rev-vdW-DF2 run on AgWP₂Se₆ (C2) finished: mean distance from the W site to its 6 nearest neighbours = 2.555 Å
rVV10 run on ZrWS₄ (P2/m) finished: mean distance from the W site to its 6 nearest neighbours = 2.473 Å
DFT-PBEsol run on Hf2WSiO8 (Pm) finished: mean distance from the W site to its 6 nearest neighbours = 2.040 Å
PBE+D3(BJ) run on WReS₂Se₂ (Pm) finished: mean distance from the W site to its 6 nearest neighbours = 2.470 Å